{"compound": "amorphous oxide with a metal composition of In:Ga:Zn = 2:1:3", "system": "O atom (bonded to 2 In and 2 Zn; 2.84 Å from the defect) at an O vacancy holding two H (charge +2; as one H on metal and a hydroxyl; the missing O was bonded to 4 In; nearest metals In at 2.2 Å, In at 2.2 Å, In at 2.5 Å, Zn at 3.0 Å and In at 3.1 Å)", "method": "r²SCAN", "remark": "not checked against measurements; a learned potential made the glass; includes a lasting rearrangement of the glass; without the cell's charged background, about 0.2 eV higher per unit of positive charge; with the core hole its sign may differ", "initial-state O 1s binding-energy shift (relative to its element's mean in the defect-free film) [eV]": -0.04, "initial-state O 1s binding-energy shift (relative to the same atom without the defect) [eV]": 0.24}
{"compound": "β-Si3N4(0001) terminated with 6.0 NH2 and 6.0 NH groups per nm²", "system": "reaction N-H* + N-Ta(NMe2)4* → (N)2Ta(NMe2)3* + HNMe2 (later ligand exchange; following N-H* + Ta(NMe2)5 → N-Ta(NMe2)4* + HNMe2; the grafted Ta is bonded to one NH of the surface), in-plane supercell area of 1.50 nm²", "method": "transition-state theory on HSE06-D3(BJ)//r²SCAN+rVV10 with a ωB97M-V cluster correction", "remark": "r2SCAN+rVV10 missed its lab check on barriers; may be largely strain", "log10 of the rate constant of crossing the barrier in s⁻¹ (100 °C)": -7.9, "log10 of the rate constant of crossing the barrier in s⁻¹ (200 °C)": -3.5, "log10 of the rate constant of crossing the barrier in s⁻¹ (300 °C)": -0.7, "log10 of the rate constant of crossing the barrier in s⁻¹ (400 °C)": 1.3}
{"compound": "the reaction Rh(EtCp)(CO)2* → Rh(cyclo[C(CHCH3)CHCHCHCH])(CO)2* + H* on Rh(111) precovered with 1.3 (EtCp) per nm²", "system": "1.57 nm² cell", "method": "optB88-vdW//rev-vdW-DF2", "remark": "the same calculation in rev-vdW-DF2 missed its lab check on clean surfaces' barriers", "activation barrier from the adsorbed reactant [eV]": 0.66, "energy of the transition state relative to the gas-phase reactant [eV]": -2.90}
{"compound": "oxygen-vacancy–nitrogen complex near the interface of an amorphous HfO2 film on amorphous InGaZn4O7", "system": "within non-crystalline InGaZn4O7, 2.7 Å from interface no. 1", "method": "HSE06", "remark": "one site in one model; the glass itself may hold the carrier; the passivant doesn't stay bonded at the defect; the defect moves or rebonds away from this site; includes a wider rearrangement of the stack; an unsure charge correction; its depth differs with its charge; this method missed its lab check", "transition level above valence band of amorphous InGaZn4O7 (+5/+4) [eV]": 1.75}
{"compound": "pristine tetragonal SrTiO3(001) with SrO termination", "system": "etch step CF4(g) → CF3 (on 1 O and 1 Sr) + F (on 4 Sr and 1 Ti), with the surface's Ti-O, Sr-O and Sr-O parted (CF4 breaking its C-F bond), surface area of 1.21 nm² per cell", "method": "r²SCAN+rVV10", "remark": "not checked against measurements", "activation barrier (from the adsorbed state) [eV]": 1.53, "transition-state energy (relative to the separated reactants) [eV]": 1.23, "reverse barrier [eV]": 4.58, "overall barrier (largest rise from any state to a later one) [eV]": 1.53}
{"compound": "GaN:Be,Si (8.33 and 8.33 cat%, respectively), layered hexagonal structure with the layers fixed flat", "system": "no applied stress, one SQS realization with cell contents Ga40Be4Si4N48", "method": "LDA", "remark": "not checked against measurements", "energy relative to the wurtzite phase [meV per formula unit]": 449.4}
{"compound": "a free-standing (-111) film of 6 cation layers cut from monoclinic (P21/c) ZrO2", "system": "2×1 cell, bare, doped with 2 Y for Zr and 1 O vacancy per 89 Å² cell, dopants in the second cation layer", "method": "r²SCAN+rVV10", "remark": "not checked against measurements; includes a move of the O vacancy to the surface", "solution energy (taking up bixbyite Y2O3 and giving off monoclinic ZrO2) [eV per Y]": 0.407, "change on doping in the vacuum-level step (face near the dopants minus far face) [eV]": -0.31}
{"compound": "bare TiO2 anatase (101) surface", "system": "surface Ti atom (bonded to 5 O, and to F of the adsorbate; 0.8 Å below the adsorbate-free surface's top heavy atom) beside intact adsorbed BF3, at a coverage of 0.86/nm²", "method": "r²SCAN ΔSCF on r²SCAN+rVV10 geometries", "remark": "its lab check passed, but had no case like this; less sure for a transition metal in a compound", "core-level Ti 2p3/2 binding-energy shift (relative to the substrate's own line) [eV]": 0.24, "initial-state part of the Ti 2p3/2 shift (relative to the substrate's own line) [eV]": 0.09, "final-state (screening) part of the Ti 2p3/2 shift (relative to the substrate's own line) [eV]": 0.15}